Formula & Space group & Case & Method & Remark & Result \\
\hline
HfO2 & Pca21 & S migration by the interstitial mechanism, path: the lowest for long-range travel along one line, charge +2 & DFT (r2SCAN) & a rival form or path lies close; not checked against measurements & ΔVm (> 0 if the migration barrier rises under compression) 4.1 Å^3; strain derivative of the migration barrier for biaxial strain in the (001) plane (tensile positive) -160 meV/%; strain derivative of the migration barrier for uniaxial stress along [100] (tensile strain positive) -122 meV/% \\
4H-carborundum & #186 & P interstitial migration, path: the lowest for long-range travel within one plane, charge -1 & hybrid DFT (HSE06) & a rival form or path lies close; not checked against measurements & ΔVm (> 0 if the migration barrier rises under compression) -3.6 Å^3; strain derivative of the migration barrier for biaxial strain in the (001) plane (tensile positive) 155 meV/%; min. dE_m/dε over orientations (uniaxial stress ∥ [100], tensile ε > 0) -30 meV/%; highest change in migration barrier per unit tensile strain over all orientations, uniaxial stress along [100] 149 meV/% \\
B1 magnesium monoxide & - & N interstitial migration, path: the lowest for long-range travel, charge -1 & DFT (r2SCAN) & a rival form or path lies close; not checked against measurements & ΔVm (> 0 if the migration barrier rises under compression) 1.4 Å^3; dE_m/dε for in-plane biaxial strain, (001) plane (ε > 0 in tension, min. over orientations) -166 meV/%; strain derivative of the migration barrier for biaxial strain in the (001) plane (tensile positive), maximum over orientations 52 meV/%; min. dE_m/dε over orientations (uniaxial stress ∥ [110], tensile ε > 0) -129 meV/%; highest change in migration barrier per unit tensile strain over all orientations, uniaxial stress along [110] 25 meV/% \\
zinc-blende SiGe & - & He interstitial migration, an ordered alloy, path: the lowest for long-range travel, charge 0 & DFT (r2SCAN) & a rival form or path lies close; not checked against measurements & ΔVm (> 0 if the migration barrier rises under compression) 2.5 Å^3; strain derivative of the migration barrier for biaxial strain in the (001) plane (tensile positive) -17 meV/%; min. dE_m/dε over orientations (uniaxial stress ∥ [110], tensile ε > 0) -28 meV/%; highest change in migration barrier per unit tensile strain over all orientations, uniaxial stress along [110] 12 meV/% \\
cubic diamond (carbon) & - & Fe interstitial migration, path: the lowest for long-range travel, charge 0 & hybrid DFT (HSE06) & a rival form or path lies close; the same calculation in r2SCAN missed its lab check & ΔVm (> 0 if the migration barrier rises under compression) 1.7 Å^3; strain derivative of the migration barrier for biaxial strain in the (001) plane (tensile positive) -88 meV/%; min. dE_m/dε over orientations (uniaxial stress ∥ [110], tensile ε > 0) -185 meV/%; highest change in migration barrier per unit tensile strain over all orientations, uniaxial stress along [110] 98 meV/% \\
rutile germanium oxide & - & N–vacancy pair moving on the O sublattice, path: the lowest for long-range travel, charge +1 & DFT (PBEsol) & a rival form or path lies close; not checked against measurements & ΔVm (> 0 if the migration barrier rises under compression) 0.0 Å^3; strain derivative of the migration barrier for biaxial strain in the (001) plane (tensile positive) 42 meV/%; min. dE_m/dε over orientations (uniaxial stress ∥ [100], tensile ε > 0) -38 meV/%; highest change in migration barrier per unit tensile strain over all orientations, uniaxial stress along [100] 59 meV/% \\
rock-salt TiC & Fm-3m & F migration by the interstitial mechanism, path: the lowest for long-range travel & DFT (r2SCAN) & a rival form or path lies close; not checked against measurements & ΔVm (> 0 if the migration barrier rises under compression) 3.1 Å^3; dE_m/dε for in-plane biaxial strain, (001) plane (ε > 0 in tension, min. over orientations) -243 meV/%; strain derivative of the migration barrier for biaxial strain in the (001) plane (tensile positive), maximum over orientations 7 meV/%; min. dE_m/dε over orientations (uniaxial stress ∥ [100], tensile ε > 0) -98 meV/%; highest change in migration barrier per unit tensile strain over all orientations, uniaxial stress along [100] 103 meV/% \\
sapphire (aluminium oxide) & - & Ag interstitial migration, path: the lowest for long-range travel within one plane, charge +1 & DFT (PBEsol) & a rival form or path lies close; not checked against measurements & ΔVm (> 0 if the migration barrier rises under compression) -0.1 Å^3; strain derivative of the migration barrier for biaxial strain in the (001) plane (tensile positive) -40 meV/%; min. dE_m/dε over orientations (uniaxial stress ∥ [100], tensile ε > 0) -92 meV/%; highest change in migration barrier per unit tensile strain over all orientations, uniaxial stress along [100] 71 meV/% \\